| compound | space group | case | theory | result |
|---|---|---|---|---|
| monoclinic Pt-Co-Ni-Cu compound PtCoNiCu$_3$ | Cm | - | MS0 | computed E$_{gap}$ 0.00 eV |
| AgCuAu2Sn2 | Immm | - | PET-OMat-S (machine-learned potential) | volume per atom 19.8 Å3/atom |
| monoclinic Rb$_2$ThCl$_2$I$_4$ | C2/m | neutral Cl vacancy, 36-atom simulation cell, with respect to the elemental phases | PBEsol | defect formation enthalpy ΔH$_f$ 4.26 eV |
| monoclinic hafnium titanium nickel silicide (HfTi$_2$Ni$_2$Si$_3$) | Pm | substitutional Mn on the Ni site (5-fold site), site fraction 1/8 | r²SCAN | substitutional energy 0.41 eV |
| tetragonal ordered Sr$_{1.5}$Ca$_{0.5}$Zn | P4/mmm | - | r2SCAN+SOC | mean density of states in a window of roughly ±0.4 eV centred on E$_F$ 0.824 states/eV per atom |
| trigonal yttrium platinum boride (YPt$_2$B) | P3$_2$12 | substitutional Co on the Pt site, site fraction 1/18 | r2SCAN+rVV10 | substitutional energy 1.82 eV |
| Sc3Ir2NiSn3 | P31m | - | PBEsol | mean density of states in a window of roughly ±0.4 eV centred on E$_F$ 0.346 states/eV per atom |
| ordered Mg$_{0.25}$Zn$_{0.75}$Te | - | thin film exposing the (11$\bar{2}$0) face, ≈11-Å-thick layer | HSE06 | E$_{vac}$ − E$_{CBM}$ 2.92 eV |